DFT results

[r2SCAN, without spin-orbit coupling, over all directions] YAg3Si2O7 (space group P6_3/m): effective mass of electrons = 0.47 mₑ
[HSE06 with spin-orbit coupling where it matters, over all directions] SnSe2 (space group Fd-3m), carriers: electrons: effective mass of electrons = 0.37 mₑ; vs measured: SnSe2 (P-3m1): electron mass = 0.4 m_e (single crystal, effective mass, n-type, uncertainty 0.2)
[r2SCAN, without spin-orbit coupling, over all directions] SiC (space group Pnma): effective mass of electrons = 0.40 mₑ; vs measured: SiC (α, wurtzite, P63mc): electron mass = 0.6 m_e
[HSE06 with spin-orbit coupling where it matters, over all directions] Ba3Sn2O7 (space group I4/mmm): effective mass of electrons = 0.38 mₑ
[r2SCAN+rVV10, without spin-orbit coupling, over all directions] Ti(IO3)4 (space group P-1): effective mass of electrons = 0.87 mₑ
[HSE06 with spin-orbit coupling where it matters, over all directions] Zn5BeGa2Al10O24 (space group C2), carriers: electrons: effective mass of electrons = 0.41 mₑ
[r2SCAN+rVV10, without spin-orbit coupling, over all directions] BaPbS2 (space group R-3m): effective mass of electrons = 0.34 mₑ
[HSE06 with spin-orbit coupling where it matters, over all directions] BeSi4O9 (space group Ccc2): effective mass of electrons = 0.53 mₑ
[r2SCAN+rVV10, without spin-orbit coupling, over all directions] Rb2Ge2Se5 (space group I-42m): effective mass of electrons = 0.46 mₑ
[r2SCAN+rVV10, without spin-orbit coupling, over all directions] chalcopyrite LiGaSe2: effective mass of electrons = 0.29 mₑ
[r2SCAN+rVV10] KTb2I7 (space group C2/m): effective mass of electrons = 4.00 mₑ
[r2SCAN+rVV10] PbSn3(SO4)4F8 (space group P1): effective mass of electrons = 1.03 mₑ
[r2SCAN, without spin-orbit coupling, over all directions] Zn5SeS4 (space group I-4m2): effective mass of electrons = 0.19 mₑ
[HSE06 with spin-orbit coupling where it matters] Zn2SnSiN4 (space group Pmn2_1): effective mass of electrons = 0.26 mₑ
[DFT (r2SCAN)] SrO (space group P6_3/mmc): effective mass of electrons = 0.63 mₑ; vs measured: SrO (Fm-3m): electron mass = 0.77 m_e (polaron, Hall mobility)
[r2SCAN, without spin-orbit coupling, over all directions] LiCuAlBS4 (space group Pc): effective mass of electrons = 0.88 mₑ
[r2SCAN+rVV10] Cs2AuI5 (space group I4mm): effective mass of electrons = 0.67 mₑ
[DFT (r2SCAN)] SrSnF6 (space group P-31c): effective mass of electrons = 0.75 mₑ
[HSE06 with spin-orbit coupling where it matters, over all directions] CrVO4-type InPO4, carriers: electrons: effective mass of electrons = 0.40 mₑ
[HSE06 with spin-orbit coupling where it matters, over all directions] SbO(PO4) (space group C2/c): effective mass of electrons = 0.62 mₑ
[r2SCAN, without spin-orbit coupling, over all directions] InAl2As3 (space group Cmc2_1): effective mass of electrons = 0.19 mₑ
[r2SCAN+rVV10] CdF2 (space group P4_2/mnm): effective mass of electrons = 0.45 mₑ; vs measured: CdF2 (Fm-3m): electron mass = 0.4 m_e
[HSE06 with spin-orbit coupling where it matters, over all directions] Nd2Si3O9 (space group P6_3/mcm) (remark: without spin-orbit coupling): effective mass of electrons = 0.64 mₑ
[r2SCAN, without spin-orbit coupling, over all directions] CaBi2O6 (space group P-31m): effective mass of electrons = 0.40 mₑ